Computed values

Crystal & Case & Functional & Remark & Result \\
\hline
free-standing ZrO₂ slab (parent phase: polar orthorhombic Pca21, orientation: (100), cation layers: 6) & polar axis c, with 3 H2O taken up on each face per 26 Å² cell & PBEsol on r²SCAN+rVV10 geometries & the same calculation in r2SCAN+rVV10 missed its lab check; the bare film is only metastable & average adsorption energy E_ads per H₂O molecule, referenced to the clean slab (negative if favourable) -1.074 eV \\
a free-standing (001) film of 8 cation layers cut from polar orthorhombic (Pca21) Hf0.5Zr0.5O2 & polar axis c, Hf and Zr in alternate planes, with 2 H2O taken up on each face and 1 × (H⁺ taken off on the positive face and H⁺ added on the negative face) per 26 Å² cell & PBEsol on r²SCAN+rVV10 geometries & not checked against measurements; rough, as the bare film leaves this phase & energy change per cell on H₂O uptake, relative to the bare film (negative if favourable) -5.563 eV \\